bare (0001) surface of α-Al2O3, surface Al atom (bonded to 3 O, and to Co of the adsorbate; 0.4 Å above the adsorbate-free surface's top heavy atom) beside the adsorbed product of the step CCTBA → CO* + C11H10Co2O5* (CCTBA dissociates at its Co-C bond), coverage 0.73 per nm² by r2SCAN on r2SCAN+rVV10 geometries (remark: the product may have lower forms) => initial-state Bader charge of Al (no core hole) 2.43 e, Al Bader charge (core-hole state, incl. hole charge) 2.53 e
(10-10)-oriented AlN whose outermost Al atoms each carry one OH and whose outermost N atoms each carry one H, surface Al atom (bonded to 3 N, and to 2 F of the adsorbate; 1.6 Å below the adsorbate-free surface's top heavy atom) beside reacted WF6 (turned into F6OW (with O from the slab, on Al)), coverage 1.08 per nm² by r2SCAN on r2SCAN+rVV10 geometries (remark: the surface is metastable, as it has a lower form; other products may be lower) => initial-state Bader charge of Al (no core hole) 2.46 e, Al Bader charge (core-hole state, incl. hole charge) 2.82 e
bare Al(111), surface Al atom (bonded to 6 Al, and to Cl of the adsorbate; 0.4 Å above the adsorbate-free surface's top heavy atom) beside reacted Si2Cl6 (split into Cl5Si2 (on Al) and Cl (on Al)), coverage 0.91 per nm² by r2SCAN on r2SCAN+rVV10 geometries (remark: other products may be lower) => initial-state Bader charge of Al (no core hole) 0.78 e, Al Bader charge (core-hole state, incl. hole charge) -0.45 e
TaN(001)/a-Al2O3/TaN(001) stack, Al atom (bonded to 3 O at 1.75 to 1.79 Å and 1 N at 1.76 Å; 2.4 Å into the amorphous Al2O3 from the electrode's outer plane) in a stack by r²SCAN (remark: one small model of the interface; the stack has a lower, rebuilt form) => ground-state atoms-in-molecules (AIM) charge on Al 2.54 e, electron accumulation on the atom upon its core ionization, counted over bands within approx. 1 eV of the Fermi level 0.03